{"formula": "HfWZn6 intermetallic", "sg": "P4/mmm, #123", "xc": "DFT (LDA)", "theoretical density [g/cm³]": 11.11, "mean nearest-neighbour distance [Å]": 2.678, "lattice constant a [Å]": 3.822, "lattice constant c [Å]": 7.721, "mean bond length between the Hf site and its 12 nearest neighbours [Å]": 2.743}
{"formula": "DyNbO4", "sg": "I41/amd", "xc": "DFT-HSE06", "largest on-site spin moment [Bohr magnetons]": 4.911}